{"compound": "Al2Ir2Fe2TaTi", "space_group": "P-4m2, tetragonal", "method": "DFT-r2SCAN", "n(Ir 5d) per atom summed over filled states": 8.0, "mean energy of the filled iridium 5d states measured from the Fermi level [eV]": -3.89, "n(Al 3p) per atom summed over filled states": 2.5, "mean energy of the filled aluminum 3p states measured from the Fermi level [eV]": -3.99}